Computed values

DFT (r2SCAN) run on orthorhombic Sr3Au3In8 in Immm finished: Bader partial charge averaged over Sr sites = 1.39 e, Bader partial charge averaged over Au sites = -1.06 e, Bader partial charge averaged over In sites = -0.12 e
r2SCAN+rVV10 run on monoclinic Rb2Y2PaTe6 in C2/m finished: Bader partial charge averaged over Rb sites = 0.80 e, Bader partial charge averaged over Y sites = 1.87 e, Bader partial charge averaged over Pa sites = 1.93 e, Bader partial charge averaged over Te sites = -1.21 e
DFT (r2SCAN) run on tetragonal CaIrSiN in P4/nmm finished: Bader partial charge averaged over Ca sites = 1.53 e, Bader partial charge averaged over Ir sites = -1.65 e, Bader partial charge averaged over Si sites = 2.26 e, Bader partial charge averaged over N sites = -2.14 e
DFT (r2SCAN) run on orthorhombic ScCrB4 in Pbam finished: Bader partial charge averaged over Sc sites = 1.69 e, Bader partial charge averaged over Cr sites = 0.89 e, Bader partial charge averaged over B sites = -0.64 e
DFT (r2SCAN) run on triclinic Ra2B2O5 in P-1 finished: Bader partial charge averaged over Ra sites = 1.67 e, Bader partial charge averaged over B sites = 2.39 e, Bader partial charge averaged over O sites = -1.63 e
r2SCAN+rVV10 run on monoclinic C8H14N2O7S2 in P2/c finished: Bader partial charge averaged over C sites = 0.62 e, Bader partial charge averaged over H sites = 0.25 e, Bader partial charge averaged over O sites = -1.09 e, Bader partial charge averaged over N sites = -0.62 e, Bader partial charge averaged over S sites = 0.18 e
DFT (r2SCAN) run on hexagonal HfAuZn in P63/mmc finished: Bader partial charge averaged over Hf sites = 1.46 e, Bader partial charge averaged over Au sites = -1.47 e, Bader partial charge averaged over Zn sites = 0.02 e
DFT (r2SCAN) run on tetragonal Fe4CoAl in P4/mmm finished: Bader partial charge averaged over Fe sites = -0.32 e, Bader partial charge averaged over Co sites = -0.23 e, Bader partial charge averaged over Al sites = 1.50 e
DFT (r2SCAN) run on tetragonal MgCrIr2 in P4/mmm finished: Bader partial charge averaged over Mg sites = 1.61 e, Bader partial charge averaged over Cr sites = 1.13 e, Bader partial charge averaged over Ir sites = -1.37 e
r2SCAN+rVV10 run on Y3GeTe2 in C2/c finished: Bader partial charge averaged over Y sites = 1.70 e, Bader partial charge averaged over Ge sites = -2.16 e, Bader partial charge averaged over Te sites = -1.47 e
DFT (r2SCAN) run on tetragonal Ca8InN4 in I4/m finished: Bader partial charge averaged over Ca sites = 1.31 e, Bader partial charge averaged over In sites = -2.09 e, Bader partial charge averaged over N sites = -2.10 e
r2SCAN+rVV10 run on monoclinic CsKCl6 in P2/m finished: Bader partial charge averaged over Cs sites = 0.88 e, Bader partial charge averaged over K sites = 0.89 e, Bader partial charge averaged over Cl sites = -0.30 e
r2SCAN+rVV10 run on orthorhombic Pb2GeSbS5 in Cmc21 finished: Bader partial charge averaged over Pb sites = 1.11 e, Bader partial charge averaged over Ge sites = 1.10 e, Bader partial charge averaged over Sb sites = 1.21 e, Bader partial charge averaged over S sites = -0.91 e
DFT (r2SCAN) run on tetragonal SrAg2In2 in I4/mmm finished: Bader partial charge averaged over Sr sites = 1.43 e, Bader partial charge averaged over Ag sites = -0.73 e, Bader partial charge averaged over In sites = 0.01 e
DFT (r2SCAN) run on monoclinic Ta2CoP in P21/m finished: Bader partial charge averaged over Ta sites = 1.24 e, Bader partial charge averaged over Co sites = -1.03 e, Bader partial charge averaged over P sites = -1.45 e
DFT (r2SCAN) run on monoclinic Sr2EuTeO6 in P21/c finished: Bader partial charge averaged over Sr sites = 1.62 e, Bader partial charge averaged over Eu sites = 1.68 e, Bader partial charge averaged over Te sites = 3.25 e, Bader partial charge averaged over O sites = -1.36 e